compound, space group, method, heat of formation [eV/atom]
Mo4S5Te2Se, Pm, PET-MAD-S 1.6+D3(BJ) (machine-learned potential), -0.80